Formula; Space group; Functional; Remark; Energy of formation [eV/atom]
NbIr7; No. 225; MACE-MPA-0 (machine-learned potential); -; -0.26
CdGa4Bi4Te; No. 160; SOGGA; -; 0.02
ZrAg2In; No. 10; PBEsol; -; -0.12
MgScHf; No. 156; HSE06; -; 0.03
Sc3PtO; No. 221; MACE-MPA-0 (machine-learned potential); -; -1.79
Mg2CdHg4Se7; No. 160; rev-vdW-DF2; doubtful: it includes the strain energy of another functional's geometry; -0.50
CaCoS2O8; C2/m; r2SCAN+rVV10; -; -1.95
Al4PAs2Sb; No. 111; GAM; -; 0.22
Hf2MoPt; No. 225; SevenNet-l3i5 (machine-learned potential); -; -0.66
Ag2ZnF4; No. 82; SevenNet-0 (machine-learned potential); -; -1.46
Ca2MgSe3; No. 71; PBEsol; -; -1.76
TiNiSi4; R-3m; r2SCAN+rVV10; -; -0.36